First-principles data

Cu in No. 225, Zr-Cl complex formed by replacing two Cu atoms with one Zr and one Cl, 108-site supercell, pair separation 4.59 Å, lattice-site separation 4.37 Å, 2 common host neighbors by RPBE on rescaled r2SCAN geometries (remark: the same calculation in r2SCAN missed its lab check on indium's pairs in Cu and Ag) -> E_bind (> 0 attractive, < 0 repulsive) 0.081 eV
GaP in F-43m, recoiling Ga atom, bonded to 4 P, 144-atom cell at 0 K, kicked about 3° off [110], 38° from pointing at a bonded neighbour, on a line that passes 0.2 Å from the Ga atom 3.9 Å ahead, one trajectory after a recoil of 14.3 eV by r2SCAN molecular dynamics -> ΔE_pot at 6.61 fs (relative to the pristine crystal) 0.91 eV, ΔE_pot at 8.46 fs (relative to the pristine crystal) 1.46 eV, ΔE_pot at 12.3 fs (relative to the pristine crystal) 2.67 eV, ΔE_pot at 18.58 fs (relative to the pristine crystal) 3.55 eV, ΔE_pot at 25.54 fs (relative to the pristine crystal) 3.82 eV, ΔE_pot at 38.59 fs (relative to the pristine crystal) 6.33 eV
hafnon (HfSiO4), nearest-neighbor N_O–Y_Hf pair, net charge 0, S = 1 spin state, roughly Cs-symmetric by DD-PBE0 on HSE06 geometries (remark: such values missed their lab check; not corrected for spin contamination) -> D_SS 46209 MHz, magnitude of the zero-field splitting parameter E (spin-spin contribution only) 156 MHz
amorphous phase of In-Ga-Zn-O with 5:1:3 cation stoichiometry, In atom (bonded to 5 O; 2.84 Å from the defect) at an O vacancy holding one H (charge +1; as H on metal; the missing O was bonded to 3 In and 1 Zn; nearest metals Zn at 1.9 Å, In at 2.1 Å, In at 2.2 Å, In at 2.8 Å and Zn at 3.0 Å) by r²SCAN (remark: such values missed their lab check, which had only other elements; a learned potential made the glass) -> ¹¹⁵In nuclear quadrupole coupling constant (C_Q) -334 MHz, EFG asymmetry parameter η 0.25
bare TiN (100) substrate, surface Ti atom (bonded to 5 N, and to C of the adsorbate; 0.1 Å below the adsorbate-free surface's top heavy atom) beside intact adsorbed MgCp2, coverage = 0.86/nm2 by PBEsol ΔSCF on r2SCAN+rVV10 geometries (remark: its lab check passed, but had no case like this; partly dissociated, with a bond stretched by over 18%; its calibration, in a metal, may not carry over) -> Ti 2p3/2 core-level binding energy (CLBE, Fermi-level reference, aligned to one measured peak) 454.85 eV
aqueous cleavage of the Si-O bond of Si(OH)3-OSO2OH (a cluster model of SiO2 in sulfuric acid) by OH⁻ with N(CH3)4⁺, reactants plus 3 explicit H2O, preformed etchant complex conc. 1 M, associative mechanism, alt. to lowest path found by ωB97M-V/C-PCM//B3LYP-D4 (remark: this method missed its lab check) -> effective activation Gibbs energy at 25 °C (maximum rise above the lowest preceding minimum, reactants included) 59.1 kJ/mol
CH4 adsorbed on Si-terminated MnP-type RhSi(011) (axes b < a < c) precovered with 8.8 CH3 per nm², 1.58 nm² cell by rev-vdW-DF2 (remark: this method missed its lab check on clean surfaces; the layer rearranges into a lower form than its reference; the search may have missed a lower arrangement of the layer) -> adsorption energy E_ads (negative = bound) -0.13 eV, E_ads − E_ads(clean surface), positive if weaker 0.02 eV
amorphous phase of In-Ga-Zn-O with 3:2:1 cation stoichiometry, Ga atom (bonded to 4 O; 3.63 Å from the defect) at an O vacancy holding one H (charge -1; as H on metal; the missing O was bonded to 2 In, 1 Ga and 1 Zn; nearest metals Ga at 1.6 Å, In at 2.1 Å, In at 2.2 Å, Zn at 2.9 Å and Zn at 3.0 Å) by LAK on r2SCAN geometries (remark: such values missed their lab check; a learned potential made the glass; it may ionize in a larger cell; metals trap two of the electrons, and in HSE06 such forms are almost never as stable as charge +1) -> ⁷¹Ga quadrupole coupling constant (C_Q) -10.4 MHz